Simulation summary

Formula, Symmetry, Case, Method, Surface energy σ [J m⁻²]
monoclinic MnFeSi₂, P2₁, (4 1 0) face, DFT (r2SCAN), 1.95
monoclinic Ba₂Hg(BO₃)₂, C2/c, (1 1 2̄) face, DFT (r2SCAN), 0.27
CsHgF4, C2/c, (11-1) surface, r2SCAN+rVV10, 0.34
cubic Dy₃PbB, Pm3̄m, (3 1 0) face, DFT (PBEsol), 1.38
monoclinic Zn₃Si₂O₇, P2₁, (1 0 3) face, DFT (r2SCAN), 0.77
orthorhombic PaTe₅, Cmcm, (0 2 1) face, r2SCAN+rVV10, 0.25
Mn3Ni2Rh, P-3m1, (10-12) surface, DFT (r2SCAN), 2.16
Ga3AlN4, Pmn21, (100) surface, DFT (r2SCAN), 2.10
tetragonal ScHf₂N₃, I4/mmm, (1 1 0) face, DFT (r2SCAN), 1.65
Ga3Al3O8, Cm, (201) surface, DFT (r2SCAN), 1.15
tetragonal LiBiTe₂, I4₁/amd, (1 0 1) face, r2SCAN+rVV10, 0.32
trigonal Lu₃SiSe₂, P3̄m1, (0001) face, DFT (r2SCAN), 1.00
tetragonal CuZn₂AlS₄, I4̄, (1 0 2) face, DFT (r2SCAN), 0.62
cubic LiAuGa₂, Fm3̄m, (1 1 1) face, DFT (r2SCAN), 0.49
L10 PdZn, P4/mmm, (1 0 1) face, DFT (r2SCAN), 1.34
Ag2Sn2Te3, R-3m, (01-15) surface, r2SCAN+rVV10, 0.34